non-crystalline HfO₂ with 6.7 surface OH groups per square nanometer, reaction O-H* + HfCp(OMe)3 → O-Hf(OMe)3* + CpH (HfCp(OMe)3 = (cyclopentadienyl)trimethoxohafnium) at a full inhibitor layer of aniline (bound by aniline + OH* → C6H6N* + H2O; 4.2 per nm²), less one molecule per cell,, A = 1.19 nm², P = 10 Pa; transition-state theory on rev-vdW-DF2//r2SCAN+rVV10 (remark: not checked against measurements; a higher saddle may lie on the way; one patch of a glass that a learned potential made; the top may be a constrained point on the way into the layer; with estimated vibrations); log10[k(250 °C)/s⁻¹] for the adsorbed precursor state reacting -3.4